Computed values

Compound & Space group & System & Theory & E_form [eV] \\
\hline
YC₂ & C2/m, no. 12 & neutral V_C center (next to 2 C), 24-atom supercell, Y-rich conditions & PBEsol & 1.19 \\